Within WC, CdNbVO6 [Amm2] (remark: doubtful: it includes the strain energy of another functional's geometry) is found to have a formation energy of -2.1 eV per atom.

Within MACE-MPA-0 (machine-learned potential), CaRhNiSi2 [I-4m2, #119] is found to have a formation energy of -0.8 eV per atom.

Within DFT (PBEsol), LuPdPb [P-62m] is found to have a formation energy of -0.7 eV per atom.

SrPdNiSb2 [P4/nmm] was studied in SevenNet-l3i5 (machine-learned potential), where its formation energy equals -0.7 eV per atom.